Simulation summary

Compound; Symmetry; System; Theory; Remark; Result
monoclinic HfO2; -; Sc-N pair (Sc_Hf–N_O), charge +1, spin 1/2, on the O site with 3 Hf at a mean 2.08 Å, about C1 symmetry, nucleus: O with 3 Hf at 2.05 to 2.11 Å, 2.72 Å from the atom with the most spin; DD-PBE0 on HSE06 geometries; -; "a_iso(¹⁷O) -9.01 MHz; ¹⁷O anisotropic HFCC A_aniso (A∥ = A_iso + 2A_aniso) -4.92 MHz; ¹⁷O quadrupole coupling constant -0.90 MHz; atomic spin population (Voronoi partitioning) 0.028 electrons"
m-ZrO2; -; Rh substituting for Zr (Rh_Zr), charge +1, spin 1, about C1 symmetry, nucleus: O with 1 Rh at 2.03 Å and 3 Zr at 2.19 to 2.32 Å, 2.03 Å from the atom with the most spin; r2SCAN on HSE06 geometries; in a test radical the isotropic part was over 25% off the all-electron value; "a_iso(¹⁷O) -2.32 MHz; ¹⁷O anisotropic HFCC A_aniso (A∥ = A_iso + 2A_aniso) 2.81 MHz"
alpha-Al2O3; R-3c; Y on Al's site next to a vacancy of O, charge -1, spin 1/2, about C1 symmetry, nucleus: O with 3 Al at 1.80 to 1.92 Å and 1 Y at 2.27 Å, 2.27 Å from the atom with the most spin; PBEsol on HSE06 geometries; -; "a_iso(¹⁷O) -18.2 MHz; ¹⁷O anisotropic HFCC A_aniso (A∥ = A_iso + 2A_aniso) -4.70 MHz; ¹⁷O quadrupole coupling constant 2.73 MHz; atomic spin population (Voronoi partitioning) 0.042 electrons"